First-principles data

crystal  space group  system  theory  remark  result
S2 Se2 Sn1 W1  #187  -  PBE0  doubtful: the step to a band edge, which was taken from another method's bands, may not hold here  theoretical energy gap 1.04 eV
C3 Nb5 Ta1 Te6  #8  fixed TaNb5C3Se6 cell  HSE06+D3(BJ)  -  near-Fermi-level density of states (DOS, window half-width ≈ 0.4 eV) 0.214 states/eV per atom